DFT results

* Na2MnCl4 (space group Pbam): r2SCAN+U (remark: the magnetic order is undecided) total magnetic moment per atom 0.00 μB per atom
* CsNiCrBr6 (space group F-43m): DFT-PBE total magnetic moment per atom 0.56 μB per atom
* Pb4Cu(SO4)2(OH)6 (space group P-1): r2SCAN+rVV10 (remark: the magnetic order is undecided) total magnetic moment per atom 0.04 μB per atom
* hexagonal dirubidium hexafluoromanganate: DFT-PBE total magnetic moment per atom 0.33 μB per atom
* scheelite-type LiBiF4: DFT-PBE total magnetic moment per atom 0.00 μB per atom
* NiRhH (space group P3m1): DFT-r2SCAN total magnetic moment per atom 0.39 μB per atom
* NdBi2O4I (space group P4/mmm): DFT-PBE (remark: 4f moments left out) total magnetic moment per atom 0.00 μB per atom
* half-Heusler TmPtSb: DFT-r2SCAN (remark: 4f moments left out) total magnetic moment per atom 0.00 μB per atom
* Li2MgPd2As2 (space group R-3m): DFT-r2SCAN total magnetic moment per atom 0.00 μB per atom
* Na2BaSe2 (space group Pnma): r2SCAN+rVV10 total magnetic moment per atom 0.00 μB per atom
* Na3BiO4 (space group Cmmm): DFT-r2SCAN total magnetic moment per atom 0.00 μB per atom
* CN2S2Cl2 (space group C2/m): r2SCAN+D4 total magnetic moment per atom 0.00 μB per atom
* Rb2NiO3 (space group Cmcm): DFT-r2SCAN total magnetic moment per atom 0.00 μB per atom
* BaFe2S3 (space group Cmcm): DFT-PBEsol total magnetic moment per atom 0.00 μB per atom
* RbNiO3 (space group P6_3/mmc): DFT-r2SCAN total magnetic moment per atom 0.20 μB per atom
* Ti2B5 (space group C2/m): DFT-PBE total magnetic moment per atom 0.00 μB per atom
* MgCoO3 (space group P-1): r2SCAN+U total magnetic moment per atom 0.00 μB per atom
* La3Mg (space group P4/mmm): DFT-PBE total magnetic moment per atom 0.00 μB per atom
* CaEuOTe (space group P4/nmm): DFT-r2SCAN (remark: the magnetic order is undecided) total magnetic moment per atom 1.75 μB per atom
* ThCr2Si2-type BaCu2S2: HSEsol total magnetic moment per atom 0.00 μB per atom
* WRuB4 (space group Pmmn): DFT-PBE total magnetic moment per atom 0.00 μB per atom
* Tl3TaTe4 (space group I-43m): DFT-r2SCAN total magnetic moment per atom 0.00 μB per atom
* KZn2(BO3)Cl2 (space group R32): DFT-r2SCAN total magnetic moment per atom 0.00 μB per atom
* zirconium(IV) pyrophosphate (ZrP2O7) (space group Pnnm): DFT-r2SCAN total magnetic moment per atom 0.00 μB per atom